With r2SCAN meta-GGA, we obtain for a two-dimensional crystal of Pb3Si2C3 (P3m1) (number of layers: 2) a density of states within about 0.2 eV of the Fermi level of 0.184 states/eV per atom.

Calculations on Ti3Pt2NiGe3 (I-4m2) with MACE-MPA-0 (machine-learned potential) yield a bulk modulus of 151 GPa.

With DFT (PBEsol), we obtain for GeC2Si5 (Amm2) a lattice constant a of 3.382 Å, a lattice constant b of 6.909 Å and a lattice constant c of 10.14 Å.

With DFT (PBE), we obtain for Mg2ZnO3 (P-3m1) a lattice constant a of 3.028 Å and a lattice constant c of 7.394 Å.